Computed values

cyclo[CH(SiH3)CHCHCHCH]* on Ni/Si-terminated NiSi(111) / rev-vdW-DF2 / shortest interfacial C–Si bond, adsorbate C to surface Si 1.90 Å / shortest interfacial C–Ni bond, adsorbate C to surface Ni 2.13 Å / r(Si–H) within the adsorbate 1.49 Å / r(Si–C) within the adsorbate 1.91 Å / longest intra-adsorbate C-C bond length 1.55 Å
gaseous GaMeCl⁺, singlet, cation of: chloro(methyl)gallium / ωB97X-D3(BJ) / Ga–C separation 1.906 Å / Ga–Cl separation 2.032 Å / carbon–gallium–chlorine angle 180 deg